We ran mBEEF on Co₃Si (#194) and found that its electronic DOS in a window of about ±0.4 eV centered on the Fermi energy is 0.872 states/eV per atom.
We ran SevenNet-l3i5 (machine-learned potential) on PdRh₃Ni (#8) and found that its ΔE_f is 0.1 eV atom⁻¹.
When ordered HgSe₀.₇₅S₀.₂₅ (#6) is calculated with r2SCAN+D3(BJ) (remark: doubtful: the cell and its end members may not have kept one structure), the ΔH_mix relative to HgS (Pnma) and HgSe (Pnma) is 3.524 meV per atom.
When Ti₈MoWRh₆ (#139) is calculated with PET-MAD-S 1.6 (machine-learned potential), the bulk modulus K is 163 GPa.
When a neutral Zr-on-Al antisite in ZrTa2Al4 (I4/mmm) (28-atom cell) is calculated with r²SCAN, the mean radial displacement of the defect's first coordination shell (positive outward) is 0.069 Å and the greatest distance moved by any host atom is 0.258 Å.
We ran MGGAC on the Ca₂H₃Br (112̄0) surface (#164) (11.6 Å thick layer) and found that its CBM depth below vacuum is 0.8 eV.
When the (010) surface of Mo2Si3C5 (Imm2) (22.9 Å film) is calculated with HSE12s (remark: doubtful: it includes the strain energy of another functional's geometry), the surface energy γ is 1.7 J/m2.
We ran HSEsol on the AuBi (101̄0) surface (#194) (4.0 Å thick layer) (remark: doubtful) and found that its workfunction is 3.7 eV.
We ran r²SCAN on the ZrAu₂Ga (110) surface (#225) (11.6 Å thick layer) and found that its electronic DOS in a window of about ±0.2 eV centered on the Fermi energy is 0.511 states/eV per atom.
We ran r²SCAN on Ti₂W₅C₃N₄ (#156) and found that its ΔE_f is -0.6 eV atom⁻¹.
We ran r²SCAN on Gd-site Zr (Zr_Gd) in Gd₄Sb₃ (#220) (substituted fraction x = 1/16) (remark: doubtful: it includes the strain energy of another functional's geometry) and found that its ΔE_sub is 1.4 eV.
When WTiSiGe3 (C2) is calculated with r²SCAN, the unit-cell edge length a is 4.834 Å, the lattice constant b is 8.664 Å, the unit-cell edge length c is 4.944 Å, the mass per unit volume is 8.777 g/cm³, the mean NN distance is 2.553 Å and the average bond length from Ti to its 14 closest atoms is 2.898 Å.